Q: What does r2SCAN+rVV10 give for non-crystalline Se0.48S0.32Ge0.2 (remark: a learned potential made the glass)?
A: The material density is 3.554 g/cc, the Young's modulus (Y) is 12.023 GPa, the ⟨CN⟩ is 2.404, the bond length (mean) is 2.298 angstrom and the formation energy per atom (E_form) is -0.109 eV/atom.

Q: What does r2SCAN+rVV10 give for non-crystalline Ge0.44Te0.32Se0.24 (remark: a learned potential made the glass)?
A: The electronic dielectric constant is 14.8 and the zero-frequency dielectric constant is 30.7.

Q: What does r2SCAN+rVV10 give for amorphous Si51Ge25Sr24 oxide (remark: a learned potential made the glass; this method failed its lab check; its conductivities tend to be low)?
A: The vibrational thermal conductivity at 100 K in the Allen–Feldman model is 0.365 W m-1 K-1, the vibrational thermal conductivity at 150 K in the Allen–Feldman model is 0.470 W m-1 K-1, the vibrational thermal conductivity at 200 K in the Allen–Feldman model is 0.539 W m-1 K-1, the vibrational thermal conductivity at 250 K in the Allen–Feldman model is 0.587 W m-1 K-1, the vibrational thermal conductivity at 400 K in the Allen–Feldman model is 0.670 W m-1 K-1 and the vibrational thermal conductivity at 500 K in the Allen–Feldman model is 0.700 W m-1 K-1.

Q: What does DFT (r2SCAN) give for non-crystalline Ba0.3Si0.3Zr0.22La0.18O1.61 (remark: a learned potential made the glass)?
A: The zero-frequency dielectric constant is 14.341.

Task: estimate the r2SCAN+rVV10 result for non-crystalline La0.65Al0.35O1.5 (remark: a learned potential made the glass).
Answer: electronic dielectric constant 3.78 and zero-frequency dielectric constant 20.5

Task: estimate the r2SCAN+rVV10 result for non-crystalline Sb0.59Se0.31Te0.1 (remark: a learned potential made the glass).
Answer: material density 5.725 g/cc, Young's modulus (Y) 24.704 GPa, ⟨CN⟩ 2.770, bond length (mean) 2.785 angstrom and formation energy per atom (E_form) -0.040 eV/atom

Task: estimate the r2SCAN with HSE06's shift result for non-crystalline S0.53Sb0.22Se0.13Ge0.12 (remark: a learned potential made the glass).
Answer: index of refraction (n) for 1550 nm light 2.524

Q: What does DFT (r2SCAN) give for a-Ni0.54Si0.27Zr0.19 (remark: a learned potential made the glass)?
A: The Kubo-Greenwood resistivity at 300 K is 209 μΩ cm.

Task: estimate the DFT (r2SCAN) result for amorphous Ni36Ir28Al20P16 (remark: a learned potential made the glass).
Answer: material density 10.9 g/cc

Q: What does r2SCAN+rVV10 give for non-crystalline Si0.61Zr0.39O2 (remark: a learned potential made the glass)?
A: The average BEC of O is -1.95 e, the average BEC of Si is 3.47 e and the average BEC of Zr is 4.59 e.

Task: estimate the r2SCAN+rVV10 result for amorphous Ti42Ta40Si11Ba7 oxide (remark: a learned potential made the glass).
Answer: material density 5.59 g/cc

Task: estimate the r2SCAN+rVV10 result for non-crystalline Se0.44As0.31Ge0.25 (remark: a learned potential made the glass).
Answer: average BEC of As 0.24 e, average BEC of Ge 2.18 e and average BEC of Se -1.44 e